Relaxed structures from a DFT study of Ni on Ga's site at the P core of the 30° Shockley partial in GaP (F-43m)

They can include metastable forms and reference structures, such as a clean host or a free molecule. Learned potentials proposed many of the starting structures, and made any amorphous part.

The defect in the dipole's cell (Ga287NiP288, charge -2, net moment 1 μB), relaxed in r2SCAN:
576
Lattice="20.6184 -18.908 0.9328 19.5518 18.908 -0.8187 0 0 15.4207" pbc="T T T"
P 12.013 9.036 -0.352
Ga 27.62 9.841 -0.272
P 16.518 5.879 -0.185
Ga 25.435 6.676 -0.196
P 18.734 9.026 -0.159
P 25.41 9.033 -0.198
Ga 14.255 9.815 -0.23
Ga 20.961 9.812 -0.151
P 14.286 12.186 -0.201
Ga 23.277 3.529 -0.094
P 23.218 5.888 -0.146
Ga 18.746 6.663 -0.149
P 20.97 12.173 -0.115
Ga 16.528 12.967 -0.127
Ga 23.193 12.964 -0.141
P 23.22 15.321 -0.065
Ga 14.526 0.343 0.029
Ga 21.168 0.381 0.042
P 16.594 15.33 -0.042
Ga 18.838 16.132 -0.015
Ga 25.826 -2.746 0.227
Ga 12.507 -2.768 0.302
P 30.427 -3.448 0.386
Ga 10.315 -6.024 0.455
Ga 30.409 -5.837 0.477
P 10.353 -3.721 0.464
P 8.072 -6.73 0.577
Ga 5.877 -2.779 0.695
Ga 32.695 -2.702 0.825
P 5.909 -0.41 0.84
Ga 3.769 0.419 0.938
P 39.645 -0.407 1.063
Ga 37.443 0.395 1.12
P 32.87 -0.354 1.229
P 4.06 2.771 1.158
Ga 6.339 3.534 1.212
P 6.387 5.901 1.317
Ga 33.164 3.607 1.442
P 33.199 5.955 1.478
Ga 8.649 6.647 1.481
Ga 10.894 9.852 1.55
P 9.202 -0.597 1.631
P 10.975 2.669 1.591
P 30.951 2.889 1.609
P 13.153 5.876 1.643
Ga 28.756 6.735 1.612
P 28.742 9.079 1.634
Ga 13.192 3.501 1.701
P 26.557 5.904 1.723
Ga 15.386 6.663 1.727
P 15.382 9.031 1.711
Ga 24.298 9.814 1.738
P 17.706 2.739 1.825
P 24.402 2.748 1.836
Ga 19.927 3.522 1.841
Ga 26.61 3.542 1.775
P 19.875 5.883 1.787
Ga 22.098 6.668 1.781
P 22.076 9.027 1.773
Ga 17.616 9.814 1.766
P 17.637 12.178 1.803
P 24.296 12.17 1.77
Ga 19.868 12.968 1.823
P 28.888 -0.389 1.881
Ga 11.327 0.329 1.936
Ga 24.53 0.388 1.934
P 19.922 15.33 1.906
Ga 22.152 16.131 1.888
P 15.626 -0.407 2.013
P 22.32 -0.404 1.969
Ga 17.832 0.382 1.981
P 18.011 -16.143 2.122
Ga 20.236 -15.346 2.09
P 20.232 -3.545 2.105
Ga 15.768 -2.759 2.137
Ga 22.454 -2.761 2.107
P 20.298 -12.984 2.165
Ga 15.864 -12.179 2.223
Ga 22.533 -12.2 2.174
P 15.867 -9.825 2.247
P 22.552 -9.836 2.201
Ga 24.789 -9.056 2.243
Ga 18.088 -9.043 2.204
P 18.067 -6.687 2.187
P 24.779 -6.691 2.218
Ga 20.289 -5.902 2.171
P 13.575 -3.576 2.237
P 26.973 -3.535 2.196
Ga 29.205 -2.709 2.237
Ga 30.941 0.63 2.24
Ga 13.614 -5.92 2.273
Ga 27.016 -5.898 2.286
Ga 9.197 -2.865 2.315
P 29.28 -9.871 2.386
Ga 11.417 -9.062 2.374
P 11.402 -6.718 2.402
P 31.534 -6.67 2.439
Ga 6.96 -5.951 2.518
Ga 33.786 -5.915 2.649
P 6.98 -3.607 2.572
Ga 7.238 0.377 2.643
P 33.84 -3.55 2.734
Ga 36.106 -2.779 2.827
P 2.732 -0.408 2.87
Ga 0.538 0.401 2.924
P 36.339 -0.418 3.03
Ga 34.146 0.364 3.126
P 7.498 2.707 3.135
P 34.247 2.756 3.327
Ga 9.792 3.422 3.448
P 9.774 5.823 3.447
Ga 32.095 6.727 3.427
Ga 29.883 3.7 3.548
P 29.856 6.022 3.54
Ga 12.011 6.649 3.546
P 12.014 9.036 3.505
Ga 14.255 9.82 3.627
Ga 27.632 9.841 3.581
P 14.339 2.731 3.684
P 27.724 2.76 3.696
Ga 16.571 3.516 3.737
P 16.52 5.882 3.673
P 23.225 5.89 3.706
Ga 18.751 6.665 3.708
Ga 25.442 6.684 3.656
P 18.738 9.029 3.696
P 25.416 9.041 3.655
Ga 20.966 9.817 3.705
P 14.278 12.192 3.657
P 20.981 12.18 3.739
Ga 16.521 12.968 3.733
Ga 23.208 12.972 3.714
Ga 27.8 0.376 3.824
P 21.067 2.743 3.779
Ga 23.28 3.53 3.757
P 16.577 15.33 3.824
P 23.262 15.336 3.787
Ga 18.818 16.129 3.846
P 18.996 -0.404 3.901
P 25.605 -0.403 3.9
Ga 14.463 0.376 3.92
Ga 21.2 0.385 3.886
P 21.333 -16.139 4.013
Ga 23.576 -15.344 4.023
Ga 19.111 -2.76 4.025
P 12.227 -0.424 4.029
Ga 16.904 -15.348 4.066
P 16.962 -12.984 4.134
P 23.643 -12.982 4.106
Ga 19.186 -12.196 4.1
P 19.2 -9.834 4.128
Ga 21.429 -9.05 4.125
P 21.412 -6.69 4.107
Ga 16.953 -5.906 4.118
Ga 23.643 -5.909 4.13
P 16.903 -3.551 4.057
P 23.588 -3.549 4.057
Ga 12.445 -2.769 4.145
Ga 25.816 -2.754 4.089
Ga 25.891 -12.204 4.166
P 25.917 -9.834 4.185
Ga 14.761 -9.051 4.19
P 14.741 -6.703 4.183
P 28.173 -6.668 4.239
P 30.442 -3.444 4.237
P 12.545 -9.84 4.27
Ga 28.164 -9.05 4.286
Ga 10.265 -5.89 4.322
Ga 30.414 -5.835 4.329
P 10.223 -3.509 4.338
P 8.064 -6.716 4.433
Ga 5.945 -2.786 4.544
P 6.188 -0.419 4.647
Ga 32.732 -2.733 4.667
Ga 31.009 0.626 4.722
Ga 3.949 0.394 4.759
P 39.579 -0.409 4.938
Ga 37.381 0.397 5.004
P 4.093 2.76 5.002
P 33.059 -0.412 5.073
Ga 6.359 3.525 5.059
P 6.396 5.896 5.161
Ga 33.184 3.612 5.278
P 33.207 5.96 5.335
Ga 8.652 6.651 5.338
P 30.987 2.873 5.426
Ga 10.895 9.856 5.406
P 10.94 2.666 5.496
P 13.146 5.868 5.508
Ga 28.752 6.742 5.492
P 28.741 9.084 5.499
Ga 13.189 3.492 5.585
Ga 26.601 3.546 5.612
P 19.881 5.886 5.642
P 26.552 5.908 5.579
Ga 15.386 6.659 5.586
Ga 22.104 6.669 5.634
P 15.38 9.028 5.565
P 22.077 9.028 5.628
Ga 17.617 9.812 5.62
Ga 24.299 9.811 5.594
P 24.293 12.166 5.631
P 29.064 -0.339 5.726
P 17.723 2.743 5.683
P 24.394 2.748 5.692
Ga 19.942 3.526 5.697
P 17.64 12.176 5.654
Ga 19.872 12.968 5.674
Ga 22.159 16.136 5.73
P 15.67 -0.408 5.823
P 22.3 -0.406 5.838
Ga 17.87 0.386 5.806
Ga 24.5 0.388 5.813
P 19.928 15.33 5.75
Ga 20.225 -15.344 5.949
P 17.996 -16.142 5.981
P 20.293 -12.982 6.021
Ga 22.527 -12.192 6.031
P 18.067 -6.687 6.049
Ga 20.289 -5.904 6.03
P 20.232 -3.546 5.967
P 26.995 -3.517 6.047
Ga 15.779 -2.764 5.973
Ga 22.451 -2.762 5.966
Ga 11.192 0.356 6.043
Ga 15.87 -12.178 6.079
P 15.87 -9.826 6.11
P 22.552 -9.83 6.057
Ga 18.09 -9.043 6.062
Ga 24.791 -9.048 6.101
P 24.786 -6.681 6.073
Ga 13.62 -5.92 6.11
Ga 27.025 -5.884 6.139
P 13.577 -3.567 6.054
Ga 29.234 -2.677 6.085
P 29.282 -9.869 6.238
Ga 11.42 -9.07 6.199
P 11.409 -6.726 6.199
P 31.531 -6.667 6.296
Ga 6.957 -5.963 6.386
Ga 9.17 -2.88 6.39
Ga 33.782 -5.911 6.514
P 6.957 -3.619 6.466
P 33.827 -3.546 6.613
Ga 36.09 -2.767 6.695
P 2.768 -0.4 6.66
Ga 0.566 0.402 6.73
Ga 7.094 0.405 6.699
P 36.268 -0.402 6.928
Ga 34.058 0.422 7.049
P 7.467 2.738 7.014
P 9.17 -0.591 7.082
P 34.235 2.787 7.193
P 9.765 5.842 7.309
Ga 32.088 6.735 7.282
Ga 9.774 3.45 7.358
Ga 29.891 3.597 7.383
P 29.872 5.955 7.388
Ga 12.008 6.657 7.411
P 12.014 9.042 7.36
Ga 27.622 9.839 7.44
P 14.368 2.736 7.547
P 27.707 2.776 7.541
P 16.529 5.892 7.53
Ga 25.437 6.677 7.515
P 25.411 9.033 7.513
Ga 14.258 9.819 7.483
P 14.287 12.188 7.51
Ga 27.877 0.423 7.618
P 21.066 2.742 7.64
Ga 16.588 3.531 7.594
Ga 23.28 3.53 7.616
P 23.22 5.89 7.565
Ga 18.758 6.67 7.564
P 18.738 9.032 7.552
Ga 20.966 9.815 7.561
P 20.972 12.176 7.596
Ga 16.529 12.968 7.584
Ga 23.195 12.963 7.572
P 23.22 15.322 7.645
P 25.664 -0.391 7.728
Ga 21.178 0.383 7.75
P 16.595 15.331 7.669
Ga 18.838 16.132 7.697
P 18.969 -0.4 7.767
Ga 14.625 0.386 7.76
P 21.341 -16.139 7.858
Ga 16.903 -15.345 7.929
Ga 23.585 -15.347 7.867
P 16.887 -3.545 7.914
P 23.597 -3.542 7.911
Ga 19.099 -2.757 7.88
Ga 25.827 -2.745 7.937
P 12.469 -0.436 7.865
P 16.962 -12.982 7.993
P 23.646 -12.983 7.952
Ga 19.186 -12.195 7.959
Ga 25.895 -12.213 8.017
P 19.204 -9.834 7.985
P 25.918 -9.84 8.037
Ga 14.748 -9.042 8.045
Ga 21.432 -9.048 7.983
P 14.724 -6.687 8.042
P 21.418 -6.687 7.963
Ga 16.942 -5.901 7.974
Ga 23.648 -5.903 7.985
Ga 12.504 -2.797 8.002
P 12.526 -9.819 8.129
Ga 28.162 -9.05 8.14
P 28.168 -6.668 8.093
P 30.427 -3.447 8.096
Ga 10.322 -6.045 8.172
Ga 30.409 -5.836 8.187
P 10.352 -3.735 8.184
P 8.074 -6.731 8.289
Ga 5.877 -2.784 8.412
Ga 32.695 -2.702 8.536
P 5.921 -0.409 8.553
Ga 3.772 0.422 8.648
P 39.645 -0.407 8.775
Ga 37.442 0.395 8.831
P 32.869 -0.354 8.939
P 4.063 2.773 8.866
Ga 6.342 3.535 8.94
P 6.388 5.904 9.026
Ga 33.163 3.607 9.153
P 33.2 5.956 9.19
Ga 8.646 6.662 9.205
P 9.243 -0.589 9.348
P 10.977 2.688 9.343
P 30.951 2.889 9.32
Ga 28.757 6.738 9.324
P 28.744 9.083 9.347
Ga 10.895 9.857 9.264
Ga 13.201 3.514 9.441
P 13.156 5.886 9.362
P 26.558 5.906 9.435
Ga 15.391 6.669 9.444
P 15.384 9.036 9.423
P 17.718 2.745 9.547
P 24.403 2.749 9.548
Ga 26.611 3.544 9.486
P 19.881 5.888 9.5
Ga 22.103 6.672 9.493
P 22.08 9.031 9.484
Ga 17.618 9.817 9.478
Ga 24.301 9.818 9.45
P 17.639 12.181 9.514
P 24.301 12.174 9.482
Ga 19.87 12.969 9.535
P 28.887 -0.389 9.592
Ga 24.531 0.389 9.645
Ga 19.937 3.528 9.556
P 19.924 15.331 9.616
Ga 22.155 16.133 9.603
P 15.659 -0.399 9.736
P 22.322 -0.403 9.681
Ga 17.857 0.388 9.694
P 18.011 -16.143 9.832
Ga 20.236 -15.346 9.801
P 20.234 -3.544 9.817
Ga 15.773 -2.753 9.841
Ga 22.455 -2.76 9.818
Ga 11.359 0.362 9.78
P 20.298 -12.984 9.876
Ga 15.864 -12.179 9.934
Ga 22.532 -12.2 9.886
P 22.552 -9.836 9.912
Ga 18.089 -9.042 9.914
P 18.068 -6.686 9.899
P 24.779 -6.69 9.928
Ga 20.29 -5.902 9.882
P 26.973 -3.534 9.906
Ga 29.205 -2.708 9.947
P 15.868 -9.825 9.959
Ga 24.789 -9.054 9.955
Ga 13.612 -5.898 9.982
Ga 27.016 -5.897 9.996
P 13.57 -3.545 9.954
Ga 9.21 -2.871 10.046
Ga 30.94 0.63 9.951
P 29.278 -9.86 10.093
Ga 11.42 -9.058 10.089
P 11.406 -6.712 10.123
P 31.534 -6.667 10.149
Ga 6.966 -5.947 10.233
P 6.987 -3.6 10.285
Ga 33.787 -5.913 10.36
P 33.84 -3.549 10.445
Ga 7.239 0.396 10.364
Ga 36.106 -2.778 10.538
P 2.74 -0.407 10.581
Ga 0.543 0.401 10.633
P 36.338 -0.418 10.74
Ga 34.146 0.364 10.837
P 7.513 2.719 10.843
P 34.248 2.756 11.037
Ga 32.096 6.73 11.138
Ga 9.819 3.438 11.246
P 9.769 5.84 11.152
P 12.014 9.041 11.216
Ga 29.884 3.701 11.259
P 29.857 6.023 11.251
Ga 12.005 6.655 11.269
Ga 14.254 9.822 11.34
Ga 27.635 9.853 11.293
P 14.339 2.73 11.404
P 27.725 2.76 11.407
P 16.521 5.884 11.387
P 23.227 5.893 11.418
Ga 18.75 6.668 11.42
Ga 25.444 6.689 11.368
P 18.739 9.031 11.407
P 25.419 9.047 11.367
Ga 20.967 9.819 11.416
P 14.279 12.194 11.368
Ga 16.521 12.969 11.444
Ga 23.211 12.976 11.427
Ga 27.8 0.377 11.535
P 21.069 2.744 11.493
Ga 16.561 3.519 11.453
Ga 23.282 3.532 11.47
P 20.984 12.182 11.45
P 16.578 15.331 11.534
P 23.269 15.338 11.498
P 19 -0.402 11.619
P 25.604 -0.403 11.612
Ga 14.431 0.364 11.623
Ga 21.201 0.386 11.599
Ga 18.819 16.13 11.556
P 21.334 -16.138 11.722
Ga 23.577 -15.345 11.735
Ga 19.107 -2.758 11.734
Ga 16.904 -15.348 11.777
P 16.962 -12.983 11.845
P 23.645 -12.982 11.815
Ga 19.186 -12.195 11.811
P 19.2 -9.833 11.839
Ga 21.429 -9.049 11.836
P 21.412 -6.689 11.818
Ga 16.951 -5.9 11.827
Ga 23.643 -5.908 11.841
P 16.899 -3.547 11.767
P 23.587 -3.549 11.769
Ga 25.816 -2.754 11.801
Ga 25.893 -12.205 11.88
P 25.918 -9.834 11.895
Ga 14.759 -9.042 11.897
P 14.738 -6.693 11.89
P 28.172 -6.665 11.949
P 30.442 -3.443 11.947
Ga 12.447 -2.669 11.867
P 12.209 -0.333 11.873
P 12.546 -9.838 11.983
Ga 28.164 -9.047 11.998
Ga 10.269 -5.855 12.04
Ga 30.414 -5.834 12.04
P 8.072 -6.703 12.147
P 10.239 -3.474 12.065
Ga 5.954 -2.778 12.265
Ga 32.732 -2.733 12.378
P 6.201 -0.416 12.364
Ga 31.009 0.627 12.433
Ga 3.963 0.395 12.471
P 39.582 -0.408 12.646
Ga 37.383 0.398 12.714
P 4.092 2.76 12.711
P 33.059 -0.411 12.784
Ga 6.361 3.516 12.773
P 6.4 5.893 12.87
Ga 33.184 3.613 12.988
P 33.207 5.96 13.045
P 30.987 2.873 13.136
Ga 8.656 6.656 13.05
Ga 10.894 9.857 13.117
P 10.888 2.499 13.171
P 13.13 5.836 13.214
Ga 28.752 6.745 13.202
P 28.742 9.087 13.209
Ga 13.08 3.431 13.275
Ga 26.602 3.547 13.322
P 26.553 5.909 13.289
Ga 15.363 6.644 13.296
Ga 22.102 6.671 13.345
P 15.375 9.019 13.275
P 22.08 9.03 13.339
Ga 17.611 9.807 13.331
Ga 24.301 9.819 13.305
P 24.301 12.175 13.342
P 29.064 -0.339 13.437
P 17.717 2.741 13.394
P 24.395 2.748 13.404
Ga 19.934 3.525 13.409
P 19.88 5.886 13.352
P 17.638 12.173 13.365
Ga 19.87 12.967 13.384
Ga 22.16 16.137 13.441
P 15.658 -0.406 13.532
Ga 17.851 0.383 13.519
Ga 24.499 0.388 13.526
P 19.929 15.329 13.46
P 22.298 -0.406 13.552
P 17.998 -16.141 13.691
Ga 20.226 -15.344 13.659
P 20.294 -12.982 13.732
Ga 22.528 -12.193 13.742
Ga 20.286 -5.902 13.74
P 20.228 -3.545 13.678
Ga 15.763 -2.756 13.682
Ga 22.448 -2.762 13.677
Ni 11.124 0.313 13.749
Ga 15.869 -12.175 13.788
P 15.869 -9.822 13.817
P 22.552 -9.83 13.767
Ga 18.089 -9.04 13.772
Ga 24.792 -9.048 13.811
P 18.065 -6.684 13.759
P 24.786 -6.682 13.783
Ga 13.615 -5.901 13.815
P 13.566 -3.557 13.761
P 26.995 -3.517 13.759
Ga 29.234 -2.677 13.795
P 29.28 -9.865 13.949
Ga 11.418 -9.061 13.909
P 11.408 -6.718 13.909
Ga 27.026 -5.885 13.851
P 31.531 -6.666 14.006
Ga 6.966 -5.936 14.097
Ga 9.193 -2.759 14.113
Ga 33.782 -5.91 14.225
P 6.988 -3.592 14.181
P 33.828 -3.545 14.323
Ga 36.09 -2.767 14.405
P 2.769 -0.4 14.367
Ga 0.569 0.401 14.438
Ga 7.144 0.377 14.427
P 36.27 -0.402 14.637
P 7.456 2.73 14.723
P 9.272 -0.471 14.76
Ga 34.06 0.422 14.759
P 34.235 2.787 14.903
Ga 9.781 3.412 14.978
P 9.764 5.825 15.011
Ga 32.088 6.735 14.991
Ga 29.891 3.597 15.093
P 29.872 5.955 15.097
Ga 11.999 6.648 15.106
P 14.334 2.708 15.231
Ga 27.877 0.422 15.329
P 21.062 2.74 15.349
P 27.707 2.776 15.252
Ga 16.549 3.512 15.293
P 12.376 -0.467 15.436
P 25.664 -0.392 15.438
P 18.959 -0.401 15.48
P 21.342 -16.139 15.568
Ga 16.904 -15.344 15.639
Ga 23.586 -15.348 15.577
P 16.88 -3.543 15.624
P 23.596 -3.543 15.621
Ga 19.092 -2.757 15.591
P 16.962 -12.981 15.702
P 23.648 -12.984 15.662
Ga 19.186 -12.194 15.669
Ga 25.898 -12.216 15.724
P 19.203 -9.833 15.694
P 25.919 -9.842 15.748
Ga 21.431 -9.048 15.693
P 14.721 -6.687 15.745
P 21.417 -6.687 15.673
Ga 16.938 -5.898 15.685
Ga 23.648 -5.904 15.695
P 12.525 -9.819 15.836
Ga 14.747 -9.04 15.753
P 28.169 -6.67 15.806
Ga 28.163 -9.053 15.852
